InCrTeO6 (space group P-31c, #163) / r2SCAN+U+rVV10 / shear modulus: 89 GPa / Young modulus: 230 GPa
C4S6 (space group P21/c, #14) / r2SCAN+rVV10 / shear modulus: 7 GPa / Young modulus: 18 GPa
TaRuPd2 (space group P4/mmm) / DFT-r2SCAN / shear modulus: 122 GPa / Young modulus: 315 GPa
K3Ta4O12 (space group Im-3m, #229) / DFT-r2SCAN / shear modulus: 124 GPa / Young modulus: 311 GPa
RuRh36Sn23 (space group R3) / DFT-r2SCAN / shear modulus: 49 GPa / Young modulus: 134 GPa
Sr4GeN4 (space group P21/c, #14) / DFT-r2SCAN / shear modulus: 34 GPa / Young modulus: 88 GPa
Sc2VAl3 (space group R-3m, #166) / DFT-r2SCAN / shear modulus: 72 GPa / Young modulus: 173 GPa
Zr5Sb3O (space group P63/mcm, #193) / DFT-r2SCAN / shear modulus: 56 GPa / Young modulus: 147 GPa
Mg4Te3Se (space group P-4m2) / r2SCAN+rVV10 / shear modulus: 14 GPa / Young modulus: 37 GPa
Na2SnSe3 (space group P21/c) / r2SCAN+rVV10 / shear modulus: 9 GPa / Young modulus: 23 GPa
Sc3Zn (space group Pm-3m, #221) / DFT-r2SCAN / shear modulus: 26 GPa / Young modulus: 69 GPa
Cu7Ge (space group Fm-3m, #225) / DFT (LDA) / shear modulus: 52 GPa / Young modulus: 143 GPa
Y7Cu3Te12 (space group P1) / DFT-r2SCAN / shear modulus: 22 GPa / Young modulus: 55 GPa
Zr6Ni23 (space group Fm-3m) / r2SCAN+rVV10 / shear modulus: 88 GPa / Young modulus: 230 GPa
LiRh2Sb (space group Fm-3m, #225) / r2SCAN+rVV10 / shear modulus: 62 GPa / Young modulus: 166 GPa
ZnZr4N3 (space group P63/mmc, #194) / DFT-r2SCAN / shear modulus: 98 GPa / Young modulus: 250 GPa